Calculated properties

Task: estimate the DFT-r2SCAN result for NiIr$_5$ (space group Amm2) (remark: metallic, and in good metals electrons carry most of the heat).
Answer: bulk over shear modulus 2.50, longitudinal sound speed 5.06 km/s, transverse sound speed 2.58 km/s, mean sound speed 2.90 km/s, Debye temperature 360 K and minimum lattice thermal conductivity 0.99 W/(m K)

Task: estimate the DFT-r2SCAN result for Ca$_2$Au$_4$ZnGa$_3$ (space group P$\bar{4}$m2) (remark: metallic, and in good metals electrons carry most of the heat).
Answer: bulk over shear modulus 4.49, longitudinal sound speed 3.40 km/s, transverse sound speed 1.41 km/s, mean sound speed 1.59 km/s, Debye temperature 174 K and minimum lattice thermal conductivity 0.47 W/(m K)

Task: estimate the DFT-r2SCAN result for Sc$_2$CoNiGa (space group Imm2) (remark: metallic, and in good metals electrons carry most of the heat).
Answer: bulk over shear modulus 2.48, longitudinal sound speed 5.49 km/s, transverse sound speed 2.81 km/s, mean sound speed 3.15 km/s, Debye temperature 375 K and minimum lattice thermal conductivity 0.99 W/(m K)

Task: estimate the DFT-r2SCAN result for Zr$_6$PdPt (space group I4/mmm) (remark: metallic, and in good metals electrons carry most of the heat).
Answer: bulk over shear modulus 2.42, longitudinal sound speed 4.67 km/s, transverse sound speed 2.41 km/s, mean sound speed 2.70 km/s, Debye temperature 293 K and minimum lattice thermal conductivity 0.70 W/(m K)

Task: estimate the DFT-r2SCAN result for ZrBe13 (space group Fm-3c) (remark: metallic, and in good metals electrons carry most of the heat).
Answer: bulk over shear modulus 0.90, longitudinal sound speed 10.6 km/s, transverse sound speed 7.12 km/s, mean sound speed 7.78 km/s, Debye temperature 1117 K and minimum lattice thermal conductivity 3.2 W/(m K)

Task: estimate the DFT-r2SCAN result for Sm$_2$PdGa$_{12}$ (space group P4/nbm) (remark: metallic, and in good metals electrons carry most of the heat).
Answer: bulk over shear modulus 1.81, longitudinal sound speed 4.40 km/s, transverse sound speed 2.48 km/s, mean sound speed 2.76 km/s, Debye temperature 309 K and minimum lattice thermal conductivity 0.74 W/(m K)

Q: What does r2SCAN+rVV10 give for La5Se6 (space group C2/m) (remark: metallic, and in good metals electrons carry most of the heat)?
A: The bulk over shear modulus is 1.91, the longitudinal sound speed is 4.10 km/s, the transverse sound speed is 2.28 km/s, the mean sound speed is 2.54 km/s, the Debye temperature is 242 K and the minimum lattice thermal conductivity is 0.50 W/(m K).

Task: estimate the r2SCAN+rVV10 result for Ca$_4$Pt (space group Cmce) (remark: metallic, and in good metals electrons carry most of the heat).
Answer: bulk over shear modulus 2.04, longitudinal sound speed 3.41 km/s, transverse sound speed 1.85 km/s, mean sound speed 2.07 km/s, Debye temperature 186 K and minimum lattice thermal conductivity 0.36 W/(m K)